Computed values

compound & symmetry & case & functional & remark & result \\
\hline
TiC & Fm-3m & interstitial Ar, another low site, Ar takes a site of C and pushes that atom out, Ar next to 6 Ti and 13 C, host C displaced off the lattice sites, 0.06 Å from the nearest ideal C site & DFT-r2SCAN & not checked against measurements; the lowest interstitial has a host atom off its site, which may take a high barrier to reach & relative energy (above r2SCAN's most stable site, which has Ar next to 6 Ti and 4 C, host C displaced off the lattice sites; without zero-point energy) 0.14 eV \\
WC & P-6m2 & interstitial P, another low site, P next to 3 C, 1.68 Å from the nearest ideal C site & PBEsol on rescaled r2SCAN geometries & not checked against measurements; the small cell strains the interstitial, raising its energy & relative energy (above r2SCAN's most stable site, which has P next to 6 W and 9 C, host C displaced off the lattice sites; without zero-point energy) 0.20 eV \\